GGA-PBEsol run on ordered BaZr0.75Ti0.25O3 (space group P4/mmm), external pressure of 4 GPa finished: CBM effective mass = 0.68 m₀
GGA-PBEsol run on ordered Si0.5Sn0.5 (space group I-4) (remark: doubtful) finished: CBM effective mass = 0.26 m₀
LDA run on KLi3H4Se4 (space group P2) finished: CBM effective mass = 0.35 m₀
r²SCAN run on ordered Hg0.2Cd0.8S (space group I-4) finished: CBM effective mass = 0.13 m₀
MGGAC run on ordered Mg0.5Hg0.25Zn0.25Te (space group Cm) finished: CBM effective mass = 0.22 m₀
HLE17 run on Ge2ZnO2Cl2 (space group C2/m) finished: CBM effective mass = 0.77 m₀
GGA-PBEsol run on Na6H4ClF (space group C2/m) finished: CBM effective mass = 0.49 m₀
r2SCAN+rVV10 run on Sr3TiPbO7 (space group I4mm) finished: CBM effective mass = 0.50 m₀